compound & space group & system & theory & remark & result \\
\hline
ZrN & Fm-3m, #225 & solute K atoms, rich limits from the elemental reference phases or the onset of spontaneous vacancy formation, neglecting secondary compound phases & PBEsol on r2SCAN geometries & the same calculation in r2SCAN missed its lab check & Q (V_Zr mechanism, equilibrium, Zr-rich, from the most stable site) 7.17 eV; equilibrium activation energy Q for diffusion via Zr vacancies in the N-rich limit, measured from its lowest-energy site 4.19 eV \\
ZrB2 & P6/mmm, #191 & solute Rh atoms, rich limits from the elemental reference phases or the onset of spontaneous vacancy formation, neglecting secondary compound phases & PBEsol on r2SCAN geometries & the same calculation in r2SCAN missed its lab check; may not be converged with the cell's size; this route is in doubt & Q (V_Zr mechanism, equilibrium, Zr-rich, from the most stable site) 12.19 eV; equilibrium activation energy Q for diffusion via Zr vacancies in the B-rich limit, measured from its lowest-energy site 6.85 eV \\
ZrC & Fm-3m, #225 & solute Bi atoms, rich limits from the elemental reference phases or the onset of spontaneous vacancy formation, neglecting secondary compound phases & PBEsol on r2SCAN geometries & the same calculation in r2SCAN missed its lab check; this route is in doubt & Q (V_Zr mechanism, equilibrium, Zr-rich, from the most stable site) 11.13 eV; equilibrium activation energy Q for diffusion via Zr vacancies in the C-rich limit, measured from its lowest-energy site 8.91 eV \\